At the DFT-r2SCAN level, monolayer NbOCl2 in the NbOI2 structure (ε_biaxial = -1%, optimised from a polar initial guess) (remark: not checked against measurements) shows a 2-dimensional stress along the metal–oxygen chain axis, positive when tensile of -1.26 N/m and a 2D stress along the halogen-bridged axis (sign convention: tension > 0) of -0.81 N/m.